Crystal, Space group, Case, Method, Remark, Result
GeSiCSn(11-20) surface, "R3m, #160", slab thickness = 5.6 Å, DFT (PBEsol), -, density of states within about 0.2 eV of the Fermi level 0.425 states/eV per atom
Mn3Ir, -, "(0001) film, about 8 Å thick, with Mg for the outermost Mn", DFT (LDA), -, density of states within about 0.2 eV of the Fermi level 0.916 states/eV per atom
SnInAu(11-20) surface, "R-3m, #166", slab thickness = 9.3 Å, r2SCAN+SOC, doubtful, density of states within about 0.2 eV of the Fermi level 0.301 states/eV per atom
Sn2Cr, -, "film with its surfaces parallel to the (0001) planes, ≈10-Å-thick layer", DFT (PBE), -, density of states within about 0.2 eV of the Fermi level 0.795 states/eV per atom; spin polarisation near the Fermi level 4.42 %; largest spin moment on one atom 3.151 μB